First-principles data

1. GaRhS3 (Pnma), at 600 K: r²SCAN frequency at which the normalised accumulated lattice thermal conductivity reaches 50% 61 cm^-1, frequency at which the normalised accumulated lattice thermal conductivity reaches 90% 130 cm^-1
2. Ag$_2$SnTe$_2$S (Cmc2$_1$): HSE06+SOC intrinsic charge-carrier density (n$_i$, 300 K) 4.3e+14 cm^-3, intrinsic charge-carrier density (n$_i$, 600 K) 1.8e+17 cm^-3, intrinsic charge-carrier density (n$_i$, 900 K) 1.9e+18 cm^-3